DFT results

DFT (r2SCAN) run on Cu4 Pt3 [R3m, No. 160] finished: heat of formation = -0.10 eV/atom
rVV10 run on C6H14N4O6 [P2_1/c, No. 14], (100) plane strained biaxially by +3% (remark: doubtful) finished: electron effective mass m* = 6.55 m_0
DFT (r2SCAN) run on Al2 Ba3 In4 [C2/m, No. 12] finished: lowest ω_opt(Γ) (< 0 if imaginary) = 39.27 cm-1
PET-OMat-S+D3(BJ) (machine-learned potential) run on Ga5NPAs3 [Cm] finished: Debye temperature from elastic constants = 376.5 K